Calculated properties

When Y2CuZnP2O2 (P-4m2) (on the lattice of Y2CuZnAs2O2) is calculated with MACE-MPA-0 (machine-learned potential), the lowest zone-center optical phonon frequency (negative if imaginary) is 28.98 1/cm.

When Sc6O (P-31m, no. 162) (uniaxial strain ∥ [0001]: -4.5%) is calculated with r²SCAN, the lowest zone-center optical phonon frequency (negative if imaginary) is 162.0 1/cm.